First-principles data

r²SCAN gives Ta4FeP in P4/mcc (+1.2% biaxial strain parallel to (001)) an a of 6.149 angstrom, a cell length c of 5.028 angstrom, a crystal density of 14.16 g/cc, an average nearest-neighbor distance ⟨d_NN⟩ of 2.550 angstrom, a minimum distance from Ta to its nearest neighbors of 2.569 angstrom and a distance from tantalum to the furthest atom in its first coordination sphere of 3.341 angstrom. Experiment gives unstrained Ta4FeP (Nb4CoSi type, P4/mcc) a = 6.101, c = 5.006 Å (X-ray diffraction) and a density of 14.45 g/cm³ (X-ray density, X-ray diffraction).
r²SCAN predicts that Ba3CaLa2N4 in Pm (at 1.5 gigapascals) has an a of 6.537 angstrom, a lattice parameter b of 3.768 angstrom, a cell length c of 10.43 angstrom, a crystal density of 5.194 g/cc, an average nearest-neighbor distance ⟨d_NN⟩ of 2.590 angstrom and a minimum distance from La to its nearest neighbors of 2.597 angstrom.